Simulation summary

Compound; Case; Method; Remark; Result
bixbyite-type Y2O3(111) with 9.3 HBr per nm² adsorbed on the clean surface; 1.94 nm^2 surface supercell; r2SCAN+rVV10; "a rebuilt layer, which a real surface needn't reach; from a provisional projection"; "mean ICOHP of the intact back bonds to O before the modification (surface Y bonded to 1 Br of the added atoms) -3.58 eV; mean ICOHP of the intact back bonds to O after the modification (surface Y bonded to 1 Br of the added atoms) -3.32 eV"
initially bare anatase TiO2(001) surface at an adsorbed HCl coverage of 7.0 nm⁻²; 1.28 nm^2 surface supercell; r2SCAN+rVV10; "a rebuilt layer, which a real surface needn't reach; from a provisional projection; the starting surface has a lower form"; "mean ICOHP of the intact back bonds to O before the modification (surface Ti bonded to 1 Cl of the added atoms) -4.77 eV; mean ICOHP of the intact back bonds to O after the modification (surface Ti bonded to 1 Cl of the added atoms) -4.66 eV"
pristine rutile SnO2(110) after substitution of 2 Br for each of 2.3 O/nm²; 1.29 nm^2 surface supercell; r2SCAN+rVV10; "from a provisional projection; sensitive to the slab's thickness"; "mean ICOHP of the intact back bonds to O before the modification (surface Sn bonded to 1 Br of the added atoms) -4.54 eV; mean ICOHP of the intact back bonds to O after the modification (surface Sn bonded to 1 Br of the added atoms) -4.59 eV"